Computed values

reactant complex for Si(OCH3)3(CH2CH2CH3) + cyclo[OSiH2OSiH2] → Si(OCH3)2(CH2CH2CH3)(OSiH2OSiH2OCH3) in the gas phase, singlet; second reactant: a molecular model of a siloxane ring of two Si; surface modeled: silica by ωB97X-D3(BJ) => Si-O distance (longer bond that the reaction forms) 2.80 Å, Si-O Mayer bond order (longer bond that the reaction forms) 0.05
Rh(C2H4)2/Rh(211) adsorption system by optB88-vdW//rev-vdW-DF2 (remark: the same calculation in rev-vdW-DF2 missed its lab check; a pose with a barely broken bond is lower; some starts fell apart, so it may be short-lived) => formation energy (against Rh(s), CH4(g) and H2(g)) 2.29 eV
a-InGaZnO (In:Ga:Zn = 2:1:3), O atom (bonded to 1 Ga and 3 Zn at 1.86 to 2.14 Å), sample 1, generated by quenching, no defect introduced by HSE06 on r2SCAN geometries (remark: such values missed their lab check; a learned potential made the glass) => quadrupole coupling C_Q of ¹⁷O -3.48 MHz
a-SiO2 (4.1 OH/nm²), reaction C4H10O3P* + H2 → BuPO3H2 + H* at a full inhibitor layer of butylphosphonic acid (bound by BuPO3H2 + OH* → PC4H10O3* + H2O; 3.4 per nm²), 1.45 nm² supercell by ωB97M-V//r2SCAN+rVV10 (remark: r2SCAN+rVV10 missed its lab check on layers' densities and losses; one patch of a glass that a learned potential made; the slab has a lower form) => activation barrier (from the adsorbed state) 1.68 eV, transition-state energy (relative to the separated reactants) 1.53 eV, reaction energy (from the separated reactants to the adsorbed products) 0.59 eV, reaction energy (from the separated reactants to the separated products) 1.97 eV, desorption energy of the gaseous product 1.37 eV
splitting of CCCCC* into CCC* and C2* on the CoSi2(111) surface with silicon as the outermost layer by optB88-vdW//rev-vdW-DF2 (remark: not checked against measurements; the surface itself rearranges) => reaction energy (each species adsorbed separately) 0.85 eV
oxygen-vacancy–nitrogen complex near the interface of an amorphous Al2O3 film on amorphous InGaZnO4, 2.0 Å from interface 2 on the amorphous Al2O3 side by r²SCAN (remark: one site in one model; not checked against measurements) => binding energy (positive if bound) relative to a free N atom (charge 0 before and after) 5.68 eV
AlCo (space group Pm-3m, #221), free-standing [111] NW (diameter 0.84 nm), modeled as a periodic Al12Co12 cell of 24 atoms by r2SCAN on rescaled PBEsol geometries => density of states at the Fermi level 0.369 states/(eV atom)
hydroxylated monoclinic ZrO2(-111), with 4.5 bridging OH per nm², reaction Ru(tmm)(CO)3 → Ru(tmm)(CO)2* + CO (Ru(tmm)(CO)3 = tricarbonyl(trimethylenemethane)ruthenium) at a full inhibitor layer of trimethoxy(propyl)silane (bound by Si(nPr)(OMe)3 + H* → SiC5H13O2* + CH4O; 2.3 per nm²), less one molecule per cell,, 1.33 nm² cell by r2SCAN+rVV10 (remark: not checked against measurements) => transition-state energy (relative to the separated reactants) 0.83 eV, activation barrier (from the adsorbed state) 1.93 eV, shift of the transition-state energy by the inhibitor (inhibited less uninhibited surface, each at its best site) 0.13 eV, reaction energy (from the separated reactants to the adsorbed products) 0.74 eV, reaction energy (from the separated reactants to the separated products) 0.75 eV
the product complex of the gas-phase protolysis Ru(C2H5)Cp(CO)2 + CH3OH → Ru(C2H5)(CH3O)(CO)2 + CpH, singlet by PW6B95-D3(BJ)//ωB97X-D3(BJ) (remark: not checked against measurements) => enthalpy at 298 K relative to the separated reactants 109.2 kJ/mol
gaseous Ge(O)H2, name: dihydridooxogermanium by ωB97M-V//ωB97X-D3(BJ) => vertical ionization energy 10.02 eV
pyridine adsorbed on bare bixbyite Y2O3(111), non-dissociative adsorption, θ = 0.52 nm⁻² by r2SCAN+rVV10 => shortest bond from adsorbate C to surface Y 3.04 Å, shortest bond from adsorbate N to surface Y 2.66 Å, largest change in C-N bond length on adsorption 0.012 Å
P21/c Hf0.5Zr0.5O2 with 6.25% of the cations replaced by Gd, charge-balanced by O vacancies at 1.56% site concentration, epitaxially strained to the (001) plane of the polar phase at +1% biaxial strain, in its own lowest-energy orientation, single Hf15Zr15Gd2O63 SQS by HSE06 on r2SCAN+rVV10 geometries (remark: not checked against measurements) => energy relative to the polar Pca21 film -46.0 meV per formula unit
(2×2)-O_hcp/Ru(0001) at θ_O = 0.25, surface Ru atom (bonded to 9 Ru, and to C of the adsorbate; 1.2 Å below the adsorbate-free surface's top heavy atom) beside the adsorbed product of the step Pt(MeCp)Me3 → C9H15Pt* + H* (Pt(MeCp)Me3 dissociates at a C-H bond of the ring's methyl), surface coverage 0.99 nm⁻² by r2SCAN+rVV10 (remark: the product may have lower forms) => shortest bond length Ru-Ru 2.59 Å, longest bond length Ru-Ru 2.72 Å, bond length Ru-C (to the adsorbate) 2.50 Å
ZnF2(110) slab, reaction Zn* + 2 F* + 2 HNMe2(g) → Zn vacancy + Zn(NMe2)2(g) + 2 HF(g) at a top Zn atom (originally bonded to 5 F), 1.65 nm² surface cell by ωB97M-V//r2SCAN+rVV10 (remark: r2SCAN+rVV10 missed its lab check on which materials etch) => overall reaction energy per atom removed 5.11 eV
aqueous-phase reaction between H2O and Si(OH)3(OS(O)2(OH)) producing H2SO4 and Si(OH)4, undissociated species, c = 1 mol/L, pure H2O as implicit solvent only by r2SCAN-D4/SMD//B3LYP-D4 (remark: checked against only a few measurements) => Gibbs energy of reaction at 25 °C -15.1 kJ/mol
hydrogenation of hfac* by N2H4* to hfacH* and NH2NH* on Ir(111), Hhfac: hexafluoroacetylacetone (enol), hfac: hexafluoroacetylacetonate by rev-vdW-DF2 (remark: this method missed its lab check; a lower minimum lies just before the saddle; the top lies below the separated reactants or products) => activation barrier from the separately adsorbed reactants -0.10 eV
ZnO (P63mc) at a doping level of 2.6×10²¹ cm⁻³ (6.25% substitution of Zn by Nb), periodic charge-neutral doping, pristine r2SCAN lattice constants, SOC not included by r²SCAN (remark: not checked against measurements) => shift of the valence band edge on doping (aligned at the host's cores) -0.012 eV, spectral weight kept by the valence band edge 73 %, share of the valence band edge on Nb 0.1 %, spin splitting of the valence band edge (minority minus majority) 0.008 eV, shift of the conduction band edge on doping (aligned at the host's cores) -0.030 eV, spectral weight kept by the conduction band edge 94 %
short-circuited NbN(111)/wz-ZnO(0001)/NbN(111) heterostructure with each electrode terminated by its Nb plane, slab spanning 8 cation planes, NaCl-structure NbN constrained to the film's in-plane lattice, one domain by r2SCAN+rVV10 (remark: not checked against measurements; an interface reacted) => out-of-plane strain in the film's middle (relative to the bulk at the same in-plane lattice) 0.3 %
Ti substituting for Mo adjacent to V_S in free-standing monolayer 2H-MoS2 by r2SCAN+rVV10 + spin-orbit coupling (remark: such values missed their lab check) => transition level above valence band (+1/0) -0.21 eV, transition level below conduction band (+1/0) 1.94 eV, transition level relative to the vacuum level (+1/0) -6.34 eV, transition level above valence band (0/-1) 0.81 eV, transition level below conduction band (0/-1) 0.92 eV, transition level relative to the vacuum level (0/-1) -5.32 eV
a-Ga-Zn-O (cation ratio Ga:Zn = 5:1), Ga atom (neighbours O at 1.82, 1.85, 1.87 and 1.87 Å; nearest metal Ga at 3.02 Å; 4.5 Å from the defect) at an O vacancy holding one H (charge 0; as H on metal; the missing O was bonded to 2 Ga and 1 Zn; nearest metals Ga at 1.8 Å, Zn at 2.0 Å, Ga at 2.2 Å, Ga at 2.6 Å and Ga at 2.8 Å) by HSE06 on r2SCAN geometries (remark: not checked against measurements; a learned potential made the glass; this method's Ga and In couplings were 30 to 70% too small in two measured radicals; the isotropic part lacks core polarization; this form is never the stable one in HSE06) => isotropic ⁶⁹Ga hyperfine coupling 71.6 MHz, principal ⁶⁹Ga hyperfine value (smallest in size) 69.3 MHz, principal ⁶⁹Ga hyperfine value (middle in size) 69.4 MHz, principal ⁶⁹Ga hyperfine value (largest in size) 76.2 MHz
Mn at the coherent interface of Rh(111) with Ru(0001), one solute atom per 0.75 nm², matched at 1:1 surface cells, rotated by 0°, Ru strained by -0.6% and -0.6% by GGA-PBEsol (remark: the same calculation in r2SCAN missed its lab check; an idealized interface, with no sites tried inside the Ru; the conductor would break within itself first) => Rice-Wang change in the work of separation per solute atom (negative if embrittling) (solute on the Ru fracture surface) 1.03 eV
HfZrO4 (space group Cmmm), Zn on Zr's site by r2SCAN with HSE06 band edges (remark: the host's gap may be too narrow; the carriers probably lie mostly on the host's atoms) => transition level above valence band (+3/+2) 0.71 eV, transition level below conduction band (+3/+2) 4.59 eV
aqueous InCl2(H2O)-PH2, before any attack on the bond shown by the dash by B3LYP-D4/C-PCM => In-P distance (bond to the leaving group) 2.500 Å
otherwise clean GaAs(001)-c(4×4)α, reaction AsH3(g) + CH3* → AsH2* + CH4(g) (exchange with a surface group; the molecule's H atom bonds to the surface group's C atom, and the rest of the molecule stays on the surface) at a surface Ga atom, a neighbouring As bears H, the dimer is the middle one of its block, 1.28 nm² cell by transition-state theory on r2SCAN+rVV10 (remark: not checked against measurements) => log10 of the rate of crossing the barrier in s⁻¹ (from the gas at 1 Torr, per free site, 400 °C) -4.4, log10 of the rate of crossing the barrier in s⁻¹ (from the gas at 1 Torr, per free site, 550 °C) -3.1, log10 of the rate of crossing the barrier in s⁻¹ (from the gas at 1 Torr, per free site, 700 °C) -2.3, log10 of the rate constant of crossing the barrier in s⁻¹ (from the adsorbed state, 400 °C) 2.1, log10 of the rate constant of crossing the barrier in s⁻¹ (from the adsorbed state, 550 °C) 3.9, log10 of the rate constant of crossing the barrier in s⁻¹ (from the adsorbed state, 700 °C) 5.2
a bilayer of α-In2Se3-type In2S3 (fourfold side up) on α-In2Se3-type In2S3 (fourfold side down) sliding from AbBcA BaCcB to AbBcA CbAaC stacking, sites lettered from the bottom, anions in capitals by DFT-LDA (remark: not checked against measurements; a layer's own planes slip at some shifts, so it may keep its form only by symmetry; a change to the β form may be easier than sliding) => sliding barrier 22.70 meV per unit cell, sliding barrier per area 1.792 meV/Å²
diamond cubic Si (space group Fd-3m), Al on Si's site next to Au on Si's site, charge -1, spin 1/2, about Cs symmetry, nucleus: Si with 4 Si at 2.35 to 2.37 Å, 2.36 Å from the atom with the most spin, mean of 2 alike by r2SCAN on HSE06 geometries (remark: the isotropic part lacks core polarization) => isotropic ²⁹Si hyperfine coupling a -16.6 MHz, axial ²⁹Si hyperfine coupling b (A∥ = a + 2b) -3.56 MHz
Si–H oxidation in Si(GeH3)2(OH)–H (SiGe model cluster) by HO2⁻(aq), stepwise oxidation mechanism, 3 additional explicit waters, etchant concentration 1 mol/L by ωB97M-V/SMD//B3LYP-D4 (remark: this method missed its lab check; probably too high, as this functional overestimates saddles with a long O-O bond) => Gibbs energy of the second transition state relative to the separated reactants (H-O forms, Si-H breaks, O-O breaks and H transfer, 25 °C) 55.6 kJ/mol
glassy InGaZnO4, Ga atom (bonded to 4 O; 3.70 Å from the defect) at interstitial H (charge -1; as H on metal; nearest metals Zn at 1.7 Å, Zn at 1.7 Å, Ga at 2.8 Å, Zn at 3.4 Å and Ga at 3.5 Å) by r²SCAN (remark: such values missed their lab check; a learned potential made the glass; usually not the lowest form at this charge; includes a lasting rearrangement of the glass) => quadrupole coupling C_Q of ⁷¹Ga 19.6 MHz, field-gradient asymmetry η 0.60
selenium–niobium neutral-atom pair in isolation, lowest-energy electronic solution found, vs. two non-interacting atoms by scalar-relativistic MP2 (remark: not checked against measurements) => interaction energy (1.6 Å apart) 8.069 eV, interaction energy (1.8 Å apart) -0.659 eV, interaction energy (2 Å apart) -4.079 eV
a-InGaZnO (In:Ga:Zn = 5:1:3), Zn atom (bonded to 4 O and 1 H; to 4 O without the defect; 1.86 Å from the defect) at interstitial H (charge -1; as H on metal; nearest metals In at 1.8 Å, Zn at 1.9 Å, In at 2.7 Å, Zn at 2.8 Å and Zn at 3.6 Å) by r²SCAN (remark: such values missed their lab check; a learned potential made the glass; usually not the lowest form at this charge) => quadrupole coupling C_Q of ⁶⁷Zn -10.8 MHz, field-gradient asymmetry η 0.26
wurtzite GaN doped with 8.33% In on the cation sites, (0001) film, -2% epitaxial strain, one Ga44In4N48 SQS supercell, single-domain state by r2SCAN+rVV10 => clamped-ion piezoelectric constant e33 -0.93 C/m², internal-strain part of the piezoelectric constant e33 1.55 C/m², clamped-ion elastic constant C33 486 GPa
CoSi (space group P213), Cl on Si's site by RPBE + defect scattering theory (remark: not checked against measurements; only the initial slope, as a whole at.% may add far less; may not be converged with the cell's size) => residual resistivity in the dilute limit 503 μΩ cm per at.%